Simulation summary

crystal & space group & system & method & remark & result \\
\hline
OH-terminated amorphous SiO₂ (4.1 OH nm⁻²) & - & band of the O-H stretch of hydrogen-bonded OH bonded to Si (the 2nd highest in wavenumber of 3 such; one mode per cell) at the reacting site after the step O-H* + SiMe3(NEt2) → O-SiMe2(NEt2)* + CH4, 1.5 nm² surface cell & rev-vdW-DF2 & not checked against measurements; one small patch, and a learned potential made the glass; the product may have lower forms & IIR per cell (E ⊥ surface) 0.0 km/mol \\
Ti5Si3 & P63/mcm & dissolved Be, rich limits set by the pure elements or spontaneous vacancies, ignoring other compounds & RPBE on r²SCAN geometries & the same calculation in r2SCAN missed its lab check; this route is in doubt & Q (V_Ti mechanism, equilibrium, Ti-rich, from the most stable site) 6.81 eV; equilibrium activation energy Q for diffusion via Ti vacancies in the Si-rich limit, measured from its lowest-energy site 3.74 eV \\
CH₂ adsorbed on the CH₃-precovered Si-terminated CoSi₂(111) surface (5.4 CH₃/nm²) & - & supercell area of 1.12 nm² & optB88-vdW//rev-vdW-DF2 & the same calculation in rev-vdW-DF2 missed its lab check on clean surfaces; the surface itself rearranges & ΔE_form (ref. CH₄(g) and H₂(g)) 0.71 eV; ΔΔE_ads vs. clean surface (positive = weaker binding) -0.09 eV \\
wurtzite CdSe (P63mc) with In on 1.39% of the Cd sites (2.4×10²⁰ cm⁻³) & - & periodic array of neutral dopants, at the undoped r2SCAN+rVV10 lattice, no spin-orbit coupling & LAK on r²SCAN geometries & not checked against measurements & VBM shift upon doping, with host-core alignment -0.021 eV; Bloch character retained by the valence band edge 99 %; indium character of the valence band edge 0.0 %; CBM shift upon doping, with host-core alignment -0.054 eV; unfolded weight at the conduction band edge Ec 98 %; In contribution to the conduction band minimum 2.9 % \\